Computed values

Q: What does PBE0-D3(BJ)/SMD//B3LYP-D4 give for the cleavage of the Ge–Si bond by aqueous F⁻ in the Ge(SiH3)(OH)2-SiH3 cluster model of SiGe (1 further explicit water, etchant at 1 mol/L, associative path) (remark: this method missed its lab check; with so few waters the separated reactants lie too high, so the etchant seems too reactive)?
A: The G_rel of the reactant complex (RC) at 25 °C, with the infinitely separated reactants set to zero is -6.6 kJ mol⁻¹, the Gibbs free energy of the first transition state (Ge-F bond formation) relative to the separated reactants at 25 °C is 12.2 kJ mol⁻¹, the Gibbs free energy at 25 °C of adduct intermediate Int1 referenced to the infinitely separated reactants is 2.4 kJ mol⁻¹, the G(TS2) − G(separated reactants) for the Ge–Si bond-breaking step at 25 °C is 81.9 kJ mol⁻¹, the second-intermediate free energy referenced to the free reactants (bond broken, entering group bonded to the centre, 25 °C) is 79.2 kJ mol⁻¹ and the Gibbs free energy of TS3 (H transfer) relative to the separated reactants at 25 °C is 85.7 kJ mol⁻¹.